First-principles data

Crystal  Case  Theory  Remark  Anisotropic component (A∥ − A_iso)/2 of the ⁹¹Zr hyperfine tensor [MHz]
monoclinic zirconia  Ca(Zr)-V(O), charge -1, spin 1/2, on the O site with 3 Zr at a mean 2.09 Å, about C1 symmetry, nucleus: Zr with 6 O at 2.05 to 2.27 Å, 3.48 Å from the atom with the most spin  r²SCAN on HSE06 geometries  hardly checked against measurements for such a metal; the orbital term is left out, and may be large; the isotropic part lacks core polarization; in a test radical the isotropic part was over 25% off the all-electron value  -11.7